HISS predicts that Hf2Ti2Cu3 (P3m1) has a theoretical band gap of 0.0 eV.